compound, space group, case, method, longest distance from Sn to its first shell of neighbours [Å], change in volume [%]
ZnSnO2, Pm, under 4 GPa pressure, r2SCAN meta-GGA, 2.271, -7.444